Computed values

Q: What does r²SCAN give for Cd3ZnGe4O12 [R-3]?
A: The electronic part of the relative permittivity at the r²SCAN level is 4.16.

Q: What does r²SCAN give for hexagonal Ir3Li2ReRu2 [P-6m2]?
A: The atomic volume is 13.8 A^3/atom.

Task: estimate the r²SCAN+rVV10 result for monoclinic CsS2Sb [C2/c].
Answer: formation enthalpy -0.87 eV atom⁻¹

Q: What does r²SCAN give for tetragonal Al2BaTe4 [I422]?
A: The electronic part of the relative permittivity (ε_el) is 6.24.

Task: estimate the r²SCAN result for CuInSi2SbAs3 [P1].
Answer: net spin moment 0.00 μB per atom

Task: estimate the r²SCAN result for cubic MgPbPd [F-43m].
Answer: ratio of the second-largest to the largest principal plasma energy 1

Task: estimate the HSE06 result for orthorhombic O6Pr2RhSc [Pmc21] (remark: 4f levels left out).
Answer: calculated band-gap energy 2.30 eV

Q: What does HSE06 give for Tl3In2F7 [P1]?
A: The calculated band-gap energy is 3.73 eV.

Q: What does PBE give for rhombohedral Li3PtSi [R3m]?
A: The atomic volume is 13.9 A^3/atom.

Q: What does r²SCAN give for B2 IrYb (remark: the magnetic order is undecided)?
A: The net spin moment is 0.33 μB per atom.

Task: estimate the r²SCAN+rVV10 result for orthorhombic AuNaSe [Pnma].
Answer: density 6.68 g/cm^3, signed distance to the hull of all other phases (positive above) 14 meV/atom and E_coh 3.23 eV atom⁻¹

Task: estimate the r²SCAN result for cubic BCaIr [P213].
Answer: net spin moment 0.00 μB per atom

Task: estimate the r²SCAN result for CaYHg2 [Fm-3m].
Answer: formation enthalpy -0.61 eV atom⁻¹

Task: estimate the r²SCAN+rVV10 result for hexagonal Ba2Cu3KP3 [P-6m2].
Answer: net spin moment 0.00 μB per atom

Q: What does HSE06 give for tetragonal AgNaSe [P4/nmm]?
A: The net spin moment is 0.00 μB per atom.

Q: What does r²SCAN give for G-La2O7Si2 [P21/c]?
A: The density is 4.69 g/cm^3, the signed distance to the hull of all other phases (positive above) is 5 meV/atom and the E_coh is 6.86 eV atom⁻¹.
In the lab, La2O7Si2 (P21/c) shows a density of 4.85 g/cm³ (monoclinic).